| Compound | Symmetry | System | Theory | Remark | Result |
|---|---|---|---|---|---|
| Au4Ag2Li2Cd | C2/m | - | PET-OMAD-S (machine-learned potential) | - | shear sound speed (polycrystalline) 1.557 km s⁻¹; Debye temperature ΘD from the average sound velocity 205.5 K |
| CaRh3O4 | Pm-3n | neutral oxygen monovacancy, calculated in a cell of 32 atoms | revTPSS | doubtful: the average over energy may be far from the value at the Fermi level itself, and can even change the other way | electronic DOS in a window of about ±0.4 eV centered on the Fermi energy 0.839 states/eV per atom |
| C14 Laves phase ScTc2(10-10) surface | - | thickness t = 13.5 Å | DFT (r2SCAN) | - | electronic DOS in a window of about ±0.2 eV centered on the Fermi energy 0.902 states/eV per atom |
| ordered Al0.75In0.25N | Pm-3m | - | DFT (PBEsol) | - | GH 168.1 GPa; E_VRH 407.0 GPa; formation energy referenced to the Fm-3m phases of InN and AlN 255.5 meV/atom; νH 0.211; polycrystalline longitudinal sound velocity 9.184 km s⁻¹; shear sound speed (polycrystalline) 5.559 km s⁻¹ |
| fcc iridium(311) surface | - | thickness t = 13.9 Å | DFT (PBEsol) | - | surface energy γ 3.37 J/m^2 |
| CoPdNi2 | P-6m2 | (11-20) surface, 5.1 Å film | DFT (PBEsol) | - | mean nearest-neighbour (NN) spacing 2.389 Å; separation of the film's two opposite outermost atomic planes 4.217 Å; smallest interatomic separation 2.300 Å |
| Ba3CaZn4Sn4 | C2/m | - | BEEF-vdW | - | calculated band gap Eg 0.00 eV |
| Al4N3P | Pm | antimony substituting for phosphorus, 1-in-4 replacement | hybrid DFT (HSE06) | - | length of lattice vector a 5.324 Å; b lattice parameter 3.301 Å; lattice constant c 5.808 Å; ⟨d⟩ from the doped site to its 4 NNs 2.443 Å; change in average atomic volume 2.596 % |
| YRhBC | P4/nmm | neutral rhodium monovacancy, 32-atom cell, chemical potentials of the pure elements | DFT (r2SCAN) | - | formation energy 0.95 eV |
| Ag4Sn(101) surface | I4/m | thickness t = 3.5 Å | DFT (LDA) | doubtful | electron work function 4.78 eV |
| In2GaSe3 | C2/m | - | r2SCAN+D3(BJ) | - | length of lattice vector a 11.22 Å; b lattice parameter 3.970 Å; lattice constant c 14.90 Å |
| Cu2AlTeSe2(110) surface | Cmc2_1 | thickness t = 11.9 Å | r2SCAN+D3(BJ) | - | surface energy γ 0.61 J/m^2 |
| CaCuBN | P4/nmm | cadmium substituting for calcium, 1-in-8 replacement | DFT (r2SCAN) | - | length of lattice vector a 3.508 Å; lattice constant c 7.886 Å; ⟨d⟩ from the doped site to its 5 NNs 2.473 Å; change in average atomic volume -0.539 % |
| Ti4TaRu3Cu2 | Cm | neutral Ti vacancy (site 1 of 4), 30-atom cell | hybrid DFT (HSE06) | - | electronic DOS in a window of about ±0.4 eV centered on the Fermi energy 0.505 states/eV per atom |
| La3Li3Bi2Sb2 | I-4 | - | MACE-MPA-0 (machine-learned potential) | - | GH 27.38 GPa; E_VRH 66.96 GPa; maximum zone-centre phonon frequency ω_max of the modelled cell 387.3 cm^-1; formation energy referenced to the I-43d phases of La3Li3Bi4 and La3Li3Sb4 1.492 meV/atom; νH 0.223; polycrystalline longitudinal sound velocity 3.331 km s⁻¹ |
| TiTaNbMo6 | Fmm2 | hafnium substituting for niobium, 1-in-4 replacement | r2SCAN+SOC | doubtful: it includes the strain energy of another functional's geometry | ΔE_sub 0.50 eV |
| InGa5Sb6 | P3m1 | neutral gallium monovacancy (site 5 of 5), calculated in a cell of 36 atoms | r2SCAN+D4 | doubtful: the moment doesn't fit the electron count, so bands are partly filled on this k-mesh | total magnetic moment per cell 0.589 Bohr magnetons; max. atomic spin moment ms 0.077 Bohr magnetons |
| TlTaSe3(010) surface | Pnma | thickness t = 5.4 Å | hybrid DFT (HSE06) | - | ionization potential (IP) 6.36 eV |
| La5YAs6 | C2/m | neutral arsenic monovacancy (site 2 of 2), 36-atom cell, chemical potentials of the pure elements | hybrid DFT (HSE06) | doubtful: it includes the strain energy of another functional's geometry | formation energy 3.51 eV |
| TlNbOBr4 | C2 | 2D sheet, thickness 1 layer | DFT (r2SCAN) | - | E_vac − E_CBM 5.45 eV |
| Mg5Y | - | (101) film, about 13 Å thick ({301} on the underlying tetragonal axes), with Ca for the outermost Mg | MGGAC | - | electronic DOS in a window of about ±0.2 eV centered on the Fermi energy 0.700 states/eV per atom |
| IrRh4Al5 | P4/mmm | neutral aluminum monovacancy (site 2 of 3), calculated in a cell of 40 atoms | hybrid DFT (HSE06) | - | electronic DOS in a window of about ±0.4 eV centered on the Fermi energy 0.137 states/eV per atom |
| Si5C | P2/m | neutral silicon monovacancy (site 3 of 5), calculated in a cell of 24 atoms | GFN1-xTB (tight binding) | - | electronic DOS in a window of about ±0.4 eV centered on the Fermi energy 0.270 states/eV per atom |
| Sc2ZrN3 | Immm | - | DFT (r2SCAN) | - | volume 11.6 Å³/atom |